the N_O-H complex near the amorphous Al2O3/bixbyite In2O3(001) interface (depth into In2O3 (bixbyite) from interface 1: 7.2 Å) was studied in TASK (remark: one site in one model; shallow levels aren't counted; the passivant doesn't stay bonded at the defect; a nearby site is lower; a lower state of another sort isn't counted; includes a wider rearrangement of the stack; its depth differs with its charge), where its stable charge state with the Fermi level at the valence band maximum of bixbyite In2O3 equals 5 e.